DFT results

intermetallic TiRuRhAl in F-43m, no. 216; r²SCAN; density: 8.37 g/cm³; energy above competing phases: -50 meV/atom; cohesive energy: 6.06 eV/atom
PtSeS in R3m, no. 160; vdW-DF-cx; density: 8.11 g/cm³; energy above competing phases: 41 meV/atom
BaCu14O8 in P3121; r2SCAN+U; density: 5.94 g/cm³; energy above competing phases: 35 meV/atom
MgSi₂O₅ in Cmme, no. 67; r²SCAN; density: 2.27 g/cm³; energy above competing phases: 45 meV/atom; cohesive energy: 6.16 eV/atom